First-principles data

## H at an O vacancy site in amorphous In Nb oxide with In and Nb in the atomic ratio 5:1, EF at the conduction band edge, referenced to half the total energies of O2 and H2
HISS results
remark: a learned potential made the glass; not checked against measurements; single trapped electrons weren't searched, and may be lower in hybrids; some of its traps are shallow in r2SCAN, and may ionise in a larger cell
SD of E_form over sites (charge state -1): 0.45 eV

## hydrogen interstitial (H_i) in amorphous Sn-Zn oxide with Sn:Zn = 1:1, EF at the CBM, referenced to ½H2
DD-PBE0 results
remark: a learned potential made the glass; not checked against measurements
SD of E_form over sites (charge state +1): 0.18 eV
width (standard deviation) of the distribution of formation energies over sites for charge -1 (hydride centers only at -1): 0.28 eV